Relaxed structures from a DFT study of interstitial Al at the Si core of the Lomer edge dislocation in SiC (F-43m)

They can include metastable forms and reference structures, such as a clean host or a free molecule. Learned potentials proposed many of the starting structures, and made any amorphous part.

The defect in the dipole's cell (AlC280Si280, charge +1), relaxed in r2SCAN:
561
Lattice="15.3561 -15.482 -1.5404 15.3562 15.482 1.5401 0 0 12.3218" pbc="T T T"
Si 15.291 -13.826 0.005
C 13.903 -12.651 0.005
C 16.946 -12.73 0.007
Si 15.739 -9.392 0.005
Si 18.817 -9.447 0.007
Si 12.733 -9.311 0.004
Si 9.729 -9.199 0.004
C 20.437 -8.378 -0.003
C 14.27 -8.253 0.004
C 17.309 -8.304 0.007
C 8.191 -8.182 0.006
C 11.268 -8.194 0.004
Si 6.652 -5.149 0.008
Si 9.725 -5.143 0.001
Si 12.729 -5.05 -0.004
Si 15.737 -4.988 0.002
Si 18.83 -4.959 0.002
Si 21.969 -4.89 0.001
Si 25.115 -4.885 0.001
C 8.189 -4.151 -0.001
C 5.172 -4.059 0.017
C 11.184 -4.022 -0.01
C 14.169 -3.899 0
C 17.225 -3.866 0.002
C 20.346 -3.8 0.001
C 26.736 -3.797 0.003
C 23.54 -3.701 0.001
Si 6.997 -1.044 0.042
Si 9.315 -0.991 0.005
Si 4.105 -0.726 0.045
Si 12.22 -0.667 -0.004
Si 1.081 -0.601 0.007
Si 15.274 -0.584 0
Si 18.372 -0.519 0.001
Si 28.706 -0.523 0.004
Si 21.557 -0.366 0.002
Si 25.525 -0.367 0.002
C 5.783 0.277 0.119
C 15.047 -14.912 1.546
Si 14.064 -11.562 1.545
Si 17.109 -11.636 1.547
C 18.752 -10.57 1.548
C 15.656 -10.487 1.545
C 12.673 -10.366 1.544
Si 8.193 -7.17 1.545
Si 11.271 -7.173 1.542
Si 14.282 -7.183 1.542
Si 17.325 -7.195 1.545
Si 20.444 -7.225 1.541
C 6.648 -6.16 1.548
C 9.736 -6.155 1.543
C 12.771 -6.097 1.539
C 15.789 -6.079 1.543
C 18.875 -6.089 1.542
C 21.992 -6.052 1.539
Si 11.121 -2.99 1.539
Si 14.051 -2.815 1.54
Si 17.11 -2.763 1.541
Si 20.265 -2.672 1.541
Si 26.818 -2.671 1.542
Si 23.541 -2.542 1.541
C 9.598 -2.017 1.535
C 12.454 -1.745 1.536
C 15.478 -1.669 1.54
C 18.571 -1.615 1.541
C 28.51 -1.618 1.544
C 21.777 -1.484 1.542
C 25.306 -1.484 1.542
Si 10.162 1.45 1.527
Si 3.011 1.581 1.547
Si 13.353 1.603 1.537
Si 16.437 1.663 1.54
Si 19.45 1.76 1.542
Si 27.637 1.758 1.544
Si 22.258 2.088 1.544
Si 24.832 2.087 1.543
C 8.218 2.388 1.5
C 4.746 2.643 1.549
C 11.62 2.662 1.53
C 14.783 2.762 1.538
C 17.829 2.834 1.542
C 20.707 3.053 1.544
C 26.382 3.054 1.544
C 23.545 3.326 1.544
Si 6.627 5.915 1.532
Si 9.76 5.935 1.531
Si 12.917 6.044 1.539
Si 15.995 6.09 1.543
Si 19.003 6.17 1.546
Si 22.009 6.282 1.546
C 8.189 7.088 1.532
C 11.304 7.122 1.533
C 14.425 7.179 1.542
C 17.462 7.223 1.546
C 20.469 7.285 1.547
Si 12.902 10.532 1.545
C 14.498 11.612 1.549
Si 8.191 -3.163 1.551
Si 5.236 -3.024 1.561
C 6.764 -2.065 1.569
C 3.891 -1.793 1.575
Si 6.155 1.39 1.563
Si 18.985 10.407 1.553
Si 15.978 10.477 1.555
C 17.534 11.545 1.567
Si 15.29 -13.828 3.087
C 13.904 -12.651 3.085
C 16.948 -12.731 3.09
Si 18.826 -9.454 3.088
Si 15.741 -9.392 3.084
Si 12.734 -9.31 3.083
Si 9.731 -9.199 3.084
C 20.443 -8.381 3.086
C 14.272 -8.253 3.083
C 17.315 -8.309 3.085
C 8.194 -8.181 3.085
C 11.27 -8.193 3.083
Si 6.655 -5.15 3.091
Si 9.73 -5.146 3.087
Si 12.733 -5.053 3.082
Si 15.737 -4.986 3.081
Si 18.831 -4.958 3.081
Si 21.971 -4.89 3.079
Si 25.119 -4.885 3.077
C 8.195 -4.159 3.094
C 5.174 -4.062 3.097
C 11.194 -4.031 3.082
C 14.17 -3.898 3.079
C 17.226 -3.865 3.081
C 20.347 -3.799 3.08
C 26.74 -3.797 3.079
C 23.543 -3.701 3.079
Si 7.025 -1.038 3.097
Si 9.331 -1.01 3.081
Si 4.142 -0.7 3.101
Si 12.213 -0.665 3.075
Si 1.098 -0.596 3.088
Si 15.27 -0.582 3.079
Si 18.37 -0.518 3.081
Si 28.714 -0.521 3.084
Si 21.558 -0.366 3.082
Si 25.529 -0.367 3.083
C 5.869 0.363 3.124
C 10.492 0.391 3.07
C 2.772 0.5 3.091
C 13.596 0.52 3.076
C 16.681 0.577 3.08
C 19.772 0.673 3.082
C 27.315 0.672 3.084
C 22.728 1.07 3.083
C 24.362 1.07 3.084
Si 8.202 3.563 3.065
Si 4.892 3.746 3.088
Si 11.492 3.768 3.071
Si 14.628 3.855 3.079
Si 17.673 3.922 3.083
Si 20.618 4.105 3.084
Si 26.476 4.105 3.084
Si 23.547 4.291 3.084
C 6.601 4.752 3.077
C 9.794 4.776 3.069
C 12.989 4.926 3.076
C 16.082 4.998 3.082
C 19.065 5.115 3.085
C 22.02 5.277 3.085
C 25.075 5.278 3.084
Si 8.189 8.259 3.077
Si 11.3 8.278 3.074
Si 14.407 8.288 3.082
Si 17.447 8.288 3.087
Si 20.467 8.305 3.087
C 9.741 9.435 3.077
C 12.862 9.403 3.079
C 15.937 9.39 3.089
C 18.956 9.365 3.091
Si 17.659 12.637 3.1
Si 14.615 12.716 3.086
C 16.242 13.798 3.09
C 15.029 -14.917 4.627
Si 14.061 -11.561 4.625
Si 17.102 -11.638 4.63
C 18.757 -10.573 4.631
C 15.654 -10.485 4.625
C 12.672 -10.365 4.624
Si 8.194 -7.172 4.626
Si 11.273 -7.175 4.625
Si 14.284 -7.184 4.623
Si 17.327 -7.194 4.622
Si 20.445 -7.219 4.62
Si 23.553 -7.212 4.613
C 6.649 -6.164 4.629
C 9.738 -6.16 4.627
C 12.774 -6.099 4.624
C 15.791 -6.079 4.621
C 18.876 -6.086 4.621
C 21.995 -6.047 4.618
Si 8.19 -3.155 4.633
Si 5.239 -3.02 4.633
Si 11.123 -2.988 4.624
Si 14.054 -2.816 4.618
Si 17.112 -2.763 4.62
Si 20.267 -2.673 4.621
Si 26.819 -2.672 4.621
Si 23.543 -2.543 4.62
C 6.762 -2.044 4.639
C 9.598 -2.009 4.633
C 3.894 -1.788 4.63
C 12.459 -1.747 4.615
C 15.482 -1.671 4.619
C 18.574 -1.616 4.621
C 28.51 -1.619 4.623
C 21.779 -1.484 4.621
C 25.306 -1.485 4.622
Si 10.177 1.452 4.61
Si 3.01 1.578 4.634
Si 13.363 1.602 4.616
Si 16.443 1.662 4.621
Si 19.454 1.759 4.623
Si 27.638 1.758 4.625
Si 22.26 2.087 4.624
Si 24.833 2.087 4.624
C 8.244 2.399 4.628
C 4.753 2.641 4.637
C 11.633 2.666 4.614
C 14.791 2.763 4.619
C 17.834 2.834 4.622
C 20.71 3.054 4.624
C 26.384 3.054 4.624
C 23.547 3.326 4.624
Si 6.638 5.911 4.625
Si 9.784 5.957 4.604
Si 12.928 6.051 4.611
Si 16.001 6.091 4.621
Si 19.007 6.17 4.625
Si 22.011 6.283 4.625
C 8.198 7.092 4.618
C 11.319 7.136 4.61
C 14.432 7.181 4.618
C 17.467 7.223 4.625
C 20.472 7.285 4.626
Si 18.991 10.407 4.632
Si 12.906 10.532 4.617
Si 15.987 10.482 4.626
C 14.505 11.614 4.622
C 17.548 11.557 4.632
Si 6.173 1.408 4.662
Si 8.314 3.582 6.145
Si 11.551 3.787 6.144
C 9.85 4.817 6.145
Si 11.315 8.293 6.147
Si 15.258 -13.832 6.17
C 16.897 -12.73 6.171
C 13.884 -12.649 6.165
Si 15.741 -9.391 6.164
Si 18.825 -9.444 6.163
Si 12.734 -9.311 6.164
Si 9.731 -9.199 6.165
C 20.447 -8.372 6.16
C 14.272 -8.253 6.164
C 17.313 -8.303 6.161
C 8.193 -8.182 6.166
C 11.27 -8.195 6.165
Si 6.652 -5.152 6.169
Si 9.727 -5.147 6.167
Si 12.732 -5.053 6.165
Si 15.739 -4.988 6.161
Si 18.831 -4.957 6.161
Si 21.972 -4.888 6.159
Si 25.12 -4.883 6.157
C 8.19 -4.157 6.172
C 5.172 -4.059 6.17
C 11.189 -4.028 6.168
C 14.171 -3.9 6.159
C 17.226 -3.865 6.161
C 20.348 -3.799 6.161
C 26.739 -3.797 6.16
C 23.543 -3.701 6.16
Si 7.002 -1.03 6.174
Si 9.336 -0.978 6.164
Si 4.088 -0.733 6.169
Si 12.238 -0.668 6.151
Si 1.073 -0.607 6.169
Si 15.284 -0.585 6.158
Si 18.377 -0.519 6.161
Si 28.704 -0.524 6.165
Si 21.56 -0.366 6.162
Si 25.525 -0.368 6.163
C 5.78 0.319 6.177
C 10.536 0.402 6.157
C 2.735 0.486 6.171
C 13.622 0.518 6.157
C 16.695 0.575 6.161
C 19.779 0.672 6.162
C 27.307 0.671 6.164
C 22.729 1.07 6.164
C 24.361 1.07 6.164
Si 4.887 3.725 6.182
Si 14.655 3.858 6.158
Si 17.685 3.923 6.163
Si 20.623 4.106 6.165
Si 26.475 4.106 6.164
Si 23.549 4.292 6.165
C 6.631 4.726 6.186
C 13.024 4.945 6.151
C 16.099 5.004 6.161
C 19.073 5.117 6.164
C 22.023 5.279 6.165
C 25.075 5.279 6.164
Si 14.414 8.291 6.157
Si 17.45 8.288 6.165
Si 20.467 8.303 6.167
C 9.748 9.442 6.155
C 12.872 9.411 6.155
C 15.942 9.393 6.162
C 18.958 9.365 6.169
Si 17.658 12.636 6.167
Si 14.613 12.713 6.163
C 16.24 13.796 6.166
C 14.993 -14.92 7.708
Si 14.056 -11.562 7.706
Si 17.093 -11.635 7.709
C 18.75 -10.552 7.699
C 15.649 -10.481 7.706
C 12.669 -10.364 7.705
Si 8.191 -7.173 7.707
Si 11.272 -7.176 7.705
Si 14.284 -7.185 7.704
Si 17.327 -7.194 7.703
Si 20.445 -7.217 7.699
Si 23.556 -7.208 7.697
C 6.645 -6.163 7.709
C 9.735 -6.16 7.706
C 12.773 -6.1 7.704
C 15.79 -6.079 7.702
C 18.876 -6.086 7.702
C 21.995 -6.047 7.7
Si 8.182 -3.162 7.711
Si 5.211 -3.03 7.711
Si 11.12 -2.984 7.705
Si 14.059 -2.821 7.697
Si 17.115 -2.764 7.701
Si 20.268 -2.673 7.702
Si 26.812 -2.673 7.702
Si 23.541 -2.543 7.701
C 6.755 -2.053 7.707
C 9.576 -1.993 7.708
C 3.838 -1.828 7.7
C 12.463 -1.751 7.693
C 15.486 -1.673 7.7
C 18.576 -1.616 7.702
C 28.496 -1.622 7.704
C 21.779 -1.485 7.702
C 25.3 -1.485 7.703
Si 10.421 1.516 7.674
Si 2.918 1.558 7.72
Si 13.443 1.611 7.694
Si 16.472 1.664 7.701
Si 19.464 1.759 7.703
Si 27.625 1.757 7.705
Si 22.262 2.088 7.704
Si 24.831 2.087 7.705
C 4.623 2.623 7.724
C 8.791 2.587 7.735
C 11.81 2.695 7.689
C 14.851 2.767 7.699
C 17.855 2.835 7.703
C 20.716 3.055 7.704
C 26.377 3.056 7.704
C 23.547 3.327 7.705
Si 6.649 5.933 7.693
Si 9.821 6.007 7.672
Si 12.946 6.06 7.693
Si 16.01 6.093 7.702
Si 19.01 6.17 7.705
Si 22.012 6.283 7.706
C 8.213 7.109 7.693
C 11.344 7.16 7.687
C 14.444 7.189 7.7
C 17.472 7.226 7.706
C 20.473 7.286 7.707
Si 18.987 10.406 7.708
Si 12.904 10.532 7.699
Si 15.981 10.478 7.701
C 17.538 11.549 7.7
C 14.5 11.612 7.702
Si 5.777 1.199 7.825
Si 7.847 1.466 8.818
Si 15.264 -13.829 9.246
C 16.902 -12.73 9.248
C 13.885 -12.649 9.246
Si 15.739 -9.391 9.247
Si 18.821 -9.447 9.246
Si 12.733 -9.311 9.246
Si 9.729 -9.199 9.246
C 20.444 -8.374 9.237
C 14.271 -8.253 9.245
C 17.311 -8.304 9.245
C 8.191 -8.182 9.247
C 11.268 -8.195 9.245
Si 6.646 -5.153 9.25
Si 9.724 -5.148 9.245
Si 12.731 -5.053 9.243
Si 15.738 -4.988 9.243
Si 18.83 -4.958 9.242
Si 21.97 -4.888 9.241
Si 25.117 -4.884 9.242
C 8.185 -4.158 9.247
C 11.186 -4.028 9.241
C 14.169 -3.899 9.241
C 17.226 -3.865 9.242
C 20.347 -3.799 9.242
C 26.735 -3.798 9.243
C 23.541 -3.701 9.242
Si 6.833 -1.068 9.246
Si 9.396 -0.965 9.216
Si 12.274 -0.679 9.231
Si 15.295 -0.586 9.24
Si 18.38 -0.519 9.243
Si 28.687 -0.525 9.246
Si 21.559 -0.366 9.243
Si 25.52 -0.367 9.244
C 10.598 0.398 9.214
C 13.643 0.518 9.236
C 16.704 0.574 9.242
C 19.782 0.671 9.244
C 27.292 0.669 9.245
C 22.726 1.071 9.244
C 24.356 1.07 9.245
Si 8.449 3.802 9.213
Si 11.59 3.797 9.231
Si 14.669 3.86 9.239
Si 17.69 3.923 9.243
Si 20.624 4.106 9.245
Si 26.473 4.106 9.245
Si 23.548 4.292 9.245
C 6.668 4.758 9.224
C 9.936 4.918 9.243
C 13.046 4.955 9.241
C 16.107 5.006 9.244
C 19.075 5.118 9.246
C 22.023 5.279 9.246
C 25.074 5.279 9.246
Si 11.315 8.295 9.24
Si 14.415 8.293 9.243
Si 17.449 8.29 9.247
Si 20.465 8.304 9.248
C 9.749 9.443 9.239
C 12.871 9.411 9.242
C 15.942 9.396 9.245
C 18.956 9.368 9.25
Si 17.625 12.614 9.24
Si 14.598 12.708 9.245
C 16.214 13.785 9.247
C 5.166 -4.057 9.255
Si 3.94 -0.825 9.286
Si 1.03 -0.61 9.252
C 5.499 0.115 9.276
C 2.655 0.467 9.256
Si 4.861 3.73 9.255
C 8.448 2.388 10.555
Si 10.296 1.457 10.75
C 15.033 -14.915 10.788
Si 14.058 -11.561 10.786
Si 17.097 -11.634 10.788
C 18.739 -10.555 10.795
C 15.649 -10.484 10.787
C 12.669 -10.365 10.786
Si 8.19 -7.172 10.787
Si 11.271 -7.175 10.785
Si 14.283 -7.185 10.784
Si 17.325 -7.195 10.785
Si 20.442 -7.22 10.781
Si 23.548 -7.213 10.781
C 6.644 -6.162 10.79
C 9.734 -6.159 10.785
C 12.772 -6.1 10.782
C 15.789 -6.079 10.784
C 18.874 -6.087 10.782
C 21.992 -6.048 10.781
Si 8.177 -3.154 10.779
Si 5.208 -3.026 10.801
Si 11.112 -2.977 10.77
Si 14.055 -2.82 10.782
Si 17.113 -2.764 10.783
Si 20.266 -2.673 10.783
Si 26.811 -2.673 10.785
Si 23.54 -2.543 10.783
C 6.751 -2.041 10.801
C 9.565 -1.977 10.757
C 3.829 -1.838 10.841
C 12.457 -1.747 10.777
C 15.482 -1.672 10.782
C 18.574 -1.616 10.783
C 28.495 -1.622 10.787
C 21.777 -1.484 10.783
C 25.299 -1.485 10.784
Al 5.882 1.274 10.808
Si 2.949 1.577 10.786
Si 13.397 1.602 10.776
Si 16.454 1.662 10.781
Si 19.457 1.759 10.784
Si 27.626 1.757 10.785
Si 22.258 2.088 10.785
Si 24.829 2.087 10.785
C 4.614 2.692 10.785
C 11.695 2.679 10.767
C 14.812 2.765 10.779
C 17.841 2.835 10.784
C 20.71 3.055 10.785
C 26.376 3.055 10.785
C 23.544 3.327 10.785
Si 6.643 5.93 10.772
Si 9.812 6.005 10.794
Si 12.94 6.059 10.786
Si 16.006 6.094 10.785
Si 19.007 6.171 10.787
Si 22.01 6.282 10.787
C 8.207 7.107 10.779
C 11.338 7.159 10.792
C 14.44 7.188 10.786
C 17.469 7.226 10.788
C 20.471 7.286 10.789
Si 18.981 10.407 10.792
Si 12.901 10.531 10.786
Si 15.978 10.479 10.789
C 14.495 11.611 10.787
C 17.534 11.552 10.794
C 10.499 0.399 12.302
C 2.746 0.491 12.332
C 13.602 0.52 12.317
C 16.685 0.576 12.322
C 19.774 0.673 12.324
C 27.307 0.671 12.326
C 22.726 1.07 12.325
C 24.359 1.07 12.325
Si 8.201 3.548 12.286
Si 4.858 3.741 12.317
Si 11.509 3.769 12.314
Si 14.636 3.856 12.321
Si 17.676 3.923 12.324
Si 20.618 4.106 12.326
Si 26.473 4.105 12.326
Si 23.546 4.291 12.326
C 6.598 4.734 12.291
C 9.797 4.768 12.287
C 12.997 4.932 12.319
C 16.086 5 12.324
C 19.066 5.117 12.327
C 22.019 5.278 12.327
C 25.073 5.278 12.326
Si 11.31 8.291 12.329
Si 14.41 8.292 12.328
Si 17.446 8.289 12.33
Si 20.463 8.304 12.33
C 9.744 9.441 12.323
C 12.867 9.41 12.329
C 15.938 9.395 12.332
C 18.954 9.367 12.333
Si 14.598 12.709 12.33
C 16.213 13.785 12.334
Si 17.621 12.61 12.355
